DFT results

a free-standing (01-11) film of 6 cation layers cut from hexagonal (P-3m1) La2O3, indexed on a 3.9 × 3.9 × 6.1 Å cell, 2×1 cell, with 5 H2O taken up on each face per 55 Å² cell / PBEsol on r2SCAN+rVV10 geometries (remark: not checked against measurements) / energy relative to the bulk hexagonal (P-3m1) phase and free H2O at 0 K: -230.6 meV per cation